Simulation summary

r²SCAN+rVV10 predicts that Sr-åkermanite (MgSr<sub>2</sub>Si<sub>2</sub>O<sub>7</sub>) has a largest eigenvalue of κ<sub>lat</sub> (r2SCAN, phonon BTE, T = 300 K) of 3.49 W/mK.
r²SCAN with the gap of HSE06, with independent particles gives CaGeO3 perovskite (Pnma) a k<sub>film</sub>(193 nm) of 0.30 and a thin-film refractive index (n) at λ = 193 nm of 2.12.
Boltzmann equation in r²SCAN+rVV10 gives InGeTe<sub>3</sub> (R-3, rhombohedral) (temperature: 300) a smallest principal value of the lattice thermal conductivity tensor at 300 K from r²SCAN with van der Waals interactions of 0.71 W/mK, a κ<sub>L</sub> anisotropy (max/min) at 300 K from the r²SCAN phonon BTE of 3.21, a mean fractional phonon linewidth ⟨Γ/ω⟩ at T = 300 K from vdW-corrected r²SCAN of 2.6 % and a coherence fraction κ<sub>C</sub>/(κ<sub>P</sub> + κ<sub>C</sub>) at 300 K from r2SCAN BTE calculations of 5.75 %.
r²SCAN predicts that triclinic TaBiO<sub>4</sub>(1-20) has an E<sub>surf</sub> of 0.81 J/m².
r²SCAN, for the best-conducting or the mean polarisation gives Fe<sub>8</sub>Ta<sub>3</sub>Mg (P3m1, trigonal) (remark: above a zero of ε1 at 0.38 eV that is too damped to count) a lowest plasmon energy (best-conducting or mean polarization) of 19.80 eV.
HSE06 gives Nb<sub>4</sub>CaO<sub>10</sub> (P1, triclinic) (temperature: 300) a HSE06 lattice thermal conductivity κ<sub>lat</sub> in the c direction at 300 K from the phonon Boltzmann equation of 2.92 W/mK.
r²SCAN predicts that Cs2PbO3 (Cmcm) has an average volume per atom of 22.6 Å^3/atom.
HSE06 predicts that Li2ZrCl6 (P-31m) has a calculated E<sub>gap</sub> of 4.53 eV.
r²SCAN gives Cd<sub>2</sub>MnBa<sub>2</sub>As<sub>2</sub>O<sub>2</sub>(103) (I4/mmm, tetragonal) an E<sub>surf</sub> of 0.67 J/m².
phonons at Γ and the response to a field (r²SCAN) predicts that tetradymite-type Sb2Te2S (R-3m) (temperature: 600, bands: hse06, carriers: holes, doping: 19) has a total (electronic + ionic) dielectric constant passed to AMSET of 105.9 and a ħω_po of 23 meV.
r²SCAN gives HfNb5C5 (C2/m) a total magnetic moment per atom of 0.00 Bohr magnetons per atom.
r²SCAN, of the electrons alone, at long wavelengths gives YSbSe3 (Pnma) a refractive index anisotropy (Δn) of 0.436 and a n of 3.296.